Calculated properties

HSE06 hybrid DFT run on (V_O + 2H) defect near the interface of orthorhombic Hf0.5Zr0.5O2(100) on an amorphous Al2O3 layer, 0.7 angstroms inside the Al2O3 (amorphous) from interface 1 (remark: one site in one model; a lower structure may be missing; not checked against measurements) finished: passivation energy gain relative to 2 free H atoms (positive = bound), for charge +2 both with and without the added atoms = 4.57 eV, binding energy (positive if bound) relative to 2 free H atoms (Fermi level at mid-gap of orthorhombic Hf0.5Zr0.5O2) = 4.57 eV
HISS run on an N vacancy with added 2 H near the interface of Si3N4 on Si(001), 0.3 Å into the amorphous Si3N4 from interface 1 (remark: one site in one model; the carrier is trapped on other atoms nearby; the defect moves or rebonds away from this site; the passivant doesn't stay bonded at the defect; a nearby site is lower; a lower state of another sort isn't counted; includes a wider rearrangement of the stack; not checked against measurements) finished: passivation energy gain relative to 2 free H atoms (positive = bound), for charge 0 both with and without the added atoms = 6.53 eV